DFT results

| formula | case | method | remark | result |
|---|---|---|---|---|
| surface formed by adsorbing HCl on bare rutile GeO2(110) at an areal density of 5.6 nm⁻² | 1.07 nm^2 surface supercell | r²SCAN+rVV10 | from a provisional projection; sensitive to the slab's thickness | back-bond strength as mean ICOHP before modification, O–Ge bonds that stay intact at surface O bonding to 1 added H -7.64 eV; mean ICOHP per intact O–Ge back bond in the modified surface, surface O carrying 1 added H -5.30 eV |
| Ge(111) whose top Ge atoms each carry one H, after 2.4 O per nm² have adsorbed | 1.25 nm^2 surface supercell | r²SCAN+rVV10 | from a provisional projection | initial-state average ICOHP of the back bonds to Ge left unbroken, for surface Ge that gains 1 added O neighbors -5.29 eV; avg. ICOHP (Ge–Ge back bonds, intact), after modification, surface Ge bound to 1 added O -5.34 eV |